First-principles data

Formula  Symmetry  System  Functional  Remark  CBM depth below vacuum [eV]  measured
Pb2TeS  P4/mmm  (110) surface, 12.6 Å film  HSE06@PBE  -  3.79  -
Na2CoFeF6(110) surface  C2/m  8.9 Å thick film  DFT-r2SCAN  -  3.77  -
SnPt2S6  P-31m  nanosheet, 2 layers thick  PBE+D3(BJ)  -  4.68  -
BC2N(110) surface  P222_1  12.8 Å thick film  DFT-PBEsol  -  5.26  -
Cd2SiO4 (cadmium orthosilicate)  Pbam  (010) surface, 9.7 Å thick film  DFT-r2SCAN  -  4.24  -
1T-hafnium disulfide  P-3m1  nanosheet, 2 layers thick  rev-vdW-DF2  -  5.32  -
ordered In0.4Al0.6P0.8As0.2(100) surface  Imm2  8.0 Å thick film  DFT-PBEsol  -  4.23  -
SnSSe  P3m1  nanosheet, 2 layers thick  r2SCAN+rVV10  -  5.21  -
ZrSeS2  Pm  nanosheet, 2 layers thick  HSE06@PBE  doubtful  4.48  -
BiSbSe2Te  R3m  nanosheet, 2 layers thick  PBE+D3  -  4.75  -
Ga2AlAsSb2(11-20) surface  P3m1  8.5 Å thick film  SCAN  -  4.00  -
ordered Ga0.4Al0.6As(11-20) surface  Cm  6.0 Å thick film  DFT (LDA)  -  5.00  -
W3Te2Se4  -  nanosheet  DFT-PBEsol  -  3.48  -
SbAsP2  P1  nanosheet, 2 layers thick  PBE+D3(BJ)  doubtful  3.59  -
ZnBi(010) surface  Pbca  4.1 Å thick film  WC  -  3.31  -
NaH (sodium hydride)  Fm-3m  (110) surface, 6.8 Å thick film  PBE0@PBE  -  0.81  -
CuPt-ordered Ga0.5Al0.5As(11-20) surface  -  8.0 Å thick film  HSE06@PBE  -  3.85  -
Ga3PAs2(11-20) surface  P3m1  3.9 Å thick film  r2SCAN+D3(BJ)  -  3.63  -
rhombohedral tungsten disulfide  -  nanosheet, 2 layers thick  rev-vdW-DF2  doubtful  4.07  -
Ge2N2O  Imm2  (110) surface, 5.9 Å film  DFT-PBE  -  5.01  -
TiWO5  Pmn21  (100) surface, 7.6 Å film  DFT-PBEsol  -  4.85  -
CuPt-ordered InAlP2  R3m  (11-20) surface, 8.0 Å film  HSE06@PBE  -  3.84  -
ordered Sn0.5Ge0.5Te(010) surface  Cm  6.4 Å thick film  DFT-PBE  -  4.25  -
CuPt-ordered GaP0.5As0.5(11-20) surface  R3m  7.8 Å thick film  HSEsol  -  3.91  -
alpha-tellurium dioxide(001) surface  -  9.3 Å thick film  PBE+D3(BJ)  -  3.33  -
bronze-phase titanium dioxide(001) surface  -  12.7 Å thick film  LAK  -  4.28  TiO2 (rutile, P42/mnm): electron affinity 4 eV (single crystal, vacuum-reduced n-type, derived using Au work function 4.9 eV, Au Schottky barrier height)
Sb2SeTe2  Cm  nanosheet, 2 layers thick  r2SCAN+rVV10  doubtful  4.67  -
Al3BiAsSb(11-20) surface  P3m1  4.3 Å thick film  DFT (LDA)  -  3.85  -
Si2CGe(11-20) surface  P3m1  6.8 Å thick film  DFT (LDA)  -  4.58  -
ZrI2 (zirconium diiodide)  Pmn2_1  nanosheet, 1 ML  HSE06@PBE  -  3.33  -
ordered Sn0.5Si0.5O2  -  film, in (010) orientation,, ~10 Å thick ({110} of the parent tetragonal lattice)  WC  -  6.06  -
LuYO3(11-20) surface  P3m1  3.6 Å thick film  DFT-PBEsol  -  1.89  -